DFT results

Formula	System	Theory	Remark	Rice-Wang ΔW<sub>sep</sub> per solute, most favorable free-surface site on either side of the fracture (< 0 embrittling) [eV]	Δ(2γ_int), solute at its most stable site on either fracture surface [J m⁻²]
N atom at a Σ9 [1-10] asymmetric tilt boundary with (111)/(-1-15) boundary planes in fcc Cu	1 solute atom per 1.00 nm²	r2SCAN	only its sign was checked against measurements	-1.08	-0.17